Computed values

* (010) α-LiBO₂ surface, 6.6 Å film: DFT-r2SCAN surface energy σ 0.70 J m-2
* (010) Sc₂In₂AlN₅ surface [Imm2], 9.1 Å film: optB88-vdW (remark: doubtful: it includes the strain energy of another functional's geometry) surface energy σ 1.07 J m-2
* β-Y2Si2O7 [C2/m], (110) surface, 10.7 Å film: DFT-PBEsol surface energy σ 1.04 J m-2
* (110) CsCl-type VMn surface, 8.0 Å film: LDA (VWN) (remark: doubtful: it includes the strain energy of another functional's geometry) surface energy σ 3.62 J m-2
* PtPdGe2 [Pmc21], (010) surface, 12.3 Å film: PET-OMat-S (machine-learned potential) surface energy σ 1.34 J m-2
* (001) B1 KCl surface, 15.6 Å film: AM05 (remark: doubtful: it includes the strain energy of another functional's geometry) surface energy σ 0.09 J m-2 [lab value: surface energy 0.11 J/m² ((001) face, extrapolated to 0 K, cleavage or contact angle)]
* CdZnNBr [R3m], (11-20) surface, 5.2 Å film: DFT-PBE surface energy σ 0.05 J m-2
* (010) ordered AlP₀.₅As₀.₅ surface [Cm], 7.9 Å film: SevenNet-0 (machine-learned potential) surface energy σ 0.69 J m-2
* (112̄0) delafossite PtCoO₂ surface, 5.6 Å film: DFT-PBEsol surface energy σ 1.90 J m-2
* (110) YNbPd surface [I4mm], 6.8 Å film: DFT-PBEsol surface energy σ 1.26 J m-2
* (001) C54 TiSi₂ surface [Fddd], 6.4 Å film: DFT (LDA) (remark: doubtful: it includes the strain energy of another functional's geometry) surface energy σ 2.28 J m-2
* CuZr2 [I4/mmm], (110) surface, 11.3 Å film: MACE-MPA-0 (machine-learned potential) surface energy σ 1.58 J m-2
* (001) rutile-type IrO₂ surface, 7.9 Å film: SevenNet-0 (machine-learned potential) surface energy σ 1.65 J m-2
* (100) LaTeF surface [P4/nmm], 10.6 Å film: r2SCAN+rVV10 (remark: doubtful: it includes the strain energy of another functional's geometry) surface energy σ 0.73 J m-2
* (0001) C40 TaSi₂ surface, 6.6 Å film: DFT-PBEsol surface energy σ 2.60 J m-2
* (100) orthorhombic OsB₂ surface [Pmmn], 4.3 Å film: DFT-PBE (remark: doubtful: it includes the strain energy of another functional's geometry) surface energy σ 2.83 J m-2
* (001) PdNiGeSi surface [P2₁], 11.1 Å film: DFT-PBEsol surface energy σ 1.14 J m-2
* (112̄0) Ga₃PAsSb surface [P3m1], 8.2 Å film: WC (remark: doubtful: it includes the strain energy of another functional's geometry) surface energy σ 0.58 J m-2
* (111) NaTl-type LiZn surface, 3.5 Å film: PET-OMat-S (machine-learned potential) surface energy σ 1.12 J m-2
* (112̄0) Ga₃AlAs₂Sb₂ surface [P3m1], 10.5 Å film: SevenNet-0+D3(BJ) (machine-learned potential) surface energy σ 0.62 J m-2
* (010) Ta₂O₅ surface [Pmmn], 13.0 Å film: DFT-PBEsol surface energy σ 0.74 J m-2
* (010) TaMo surface [Cmmm], 9.3 Å film: DFT (LDA) (remark: doubtful: it includes the strain energy of another functional's geometry) surface energy σ 3.04 J m-2
* MgSnO2 [P21/m], (010) surface, 3.5 Å film: DFT-PBEsol surface energy σ 0.77 J m-2
* (110) δ-TiN surface, 9.0 Å film: DFT-PBEsol (remark: doubtful: it includes the strain energy of another functional's geometry) surface energy σ 2.91 J m-2
* (112̄0) FeCo₅ surface [P6̄m2], 4.9 Å film: MEAM (force field) surface energy σ 2.13 J m-2
* Sc5InN6 [C2/m], (100) surface, 14.3 Å film: DFT-PBEsol surface energy σ 2.86 J m-2
* (100) polar orthorhombic ZrO₂ surface, 10.6 Å film: BLYP (remark: doubtful: it includes the strain energy of another functional's geometry) surface energy σ 0.81 J m-2 [lab value: ZrO2 (monoclinic, P21/c): mean surface energy 3.4 J/m² (surface enthalpy, anhydrous surface, averaged over facets, calorimetry on nanoparticles)]
* (110) zinc-blende GaP surface [F4̄3m], 15.6 Å film: DFT-PBEsol surface energy σ 0.87 J m-2 [lab value: surface energy 1.5 J/m² (single crystal, (110) face, indentation bend fracture)]
* (100) AgInSe₂ surface [P4/nmm], 3.9 Å film: WC (remark: doubtful: it includes the strain energy of another functional's geometry) surface energy σ 0.19 J m-2
* (110) NbMo surface [Pm3̄m], 9.1 Å film: RPBE (remark: doubtful: it includes the strain energy of another functional's geometry) surface energy σ 2.49 J m-2
* (100) bct Sn surface [I4/mmm], 10.9 Å film: PBE+SOC (remark: doubtful: it includes the strain energy of another functional's geometry) surface energy σ 0.39 J m-2 [lab value: Sn (I41/amd): mean surface energy 0.69 J/m²]
* BaSi [Cmcm], (001) surface, 10.2 Å film: MACE-MPA-0 (machine-learned potential) surface energy σ 0.48 J m-2